According to HSE06, the Co interstitial in alpha-alumina (most stable configuration of each charge state) (remark: the supercell may bias an open shell's anisotropy; not checked against measurements) has a slope of the formation energy with tensile biaxial strain in the (001) plane (charge +1, Fermi level at the valence band top) of -90 meV/% and a slope of the formation energy with tensile strain under uniaxial stress along [100] (charge +1, Fermi level at the valence band top) of -31 meV/%. At the HSE06 level, Hg on Ga's site in InGaZnO4 (P2/m) (with its cations ordered, in its lowest form at each charge) (remark: the supercell may bias an open shell's anisotropy; not checked against measurements) shows a slope of the formation energy with tensile biaxial strain in the (001) plane (charge 0) of -134 meV/% and a slope of the formation energy with tensile strain under uniaxial stress along [100] (charge 0) of -35 meV/%. According to HSE06, an O vacancy defect paired with a N dopant on an O site in monoclinic gallium oxide (most stable configuration of each charge state) (remark: the supercell may bias an open shell's anisotropy; not checked against measurements) has a slope of the formation energy with tensile biaxial strain in the (001) plane (charge +2, Fermi level at the valence band top) of -103 meV/% and a slope of the formation energy with tensile strain under uniaxial stress along [100] (charge +2, Fermi level at the valence band top) of -8 meV/%. At the DD-r2SCAN level, a Mg dopant on a Hf site paired with a C dopant on an O site in monoclinic hafnium oxide (P2_1/c) (most stable configuration of each charge state) (remark: the supercell may bias an open shell's anisotropy; not checked against measurements) shows a slope of the formation energy with tensile biaxial strain in the (001) plane (charge +1, Fermi level at the valence band top) of 20 meV/% and a slope of the formation energy with tensile strain under uniaxial stress along [100] (charge +1, Fermi level at the valence band top) of -51 meV/%. According to DD-r2SCAN, a Mg vacancy defect in cubic magnesium oxide (Fm-3m) (most stable configuration of each charge state) (remark: the supercell may bias an open shell's anisotropy; not checked against measurements) has a slope of the formation energy with tensile biaxial strain in the (001) plane (charge 0, minimum over orientations) of -85 meV/%, a slope of the formation energy with tensile biaxial strain in the (001) plane (charge 0, maximum over orientations) of -22 meV/%, a slope of the formation energy with tensile strain under uniaxial stress along [110] (charge 0, minimum over orientations) of -40 meV/% and a slope of the formation energy with tensile strain under uniaxial stress along [110] (charge 0, maximum over orientations) of -10 meV/%.